First-principles data

With r2SCAN+rVV10, we obtain for Sn2TeSe6 (C2/m) (remark: doubtful: it includes the strain energy of another functional's geometry) an E_f of -0.30 eV atom⁻¹.
With MACE-MPA-0 (machine-learned potential), we obtain for corundum-type In2O3 an E_f of -1.72 eV atom⁻¹. In experiments on it, the formation enthalpy is -925.92 kJ/mol (α, 298 K).
Calculations on ZrTi2Ni4Si4 (Immm) with PBEsol yield an E_f of -0.91 eV atom⁻¹.
Calculations on LaBiO2Te (I4mm) with HSE06 yield an E_f of -1.99 eV atom⁻¹.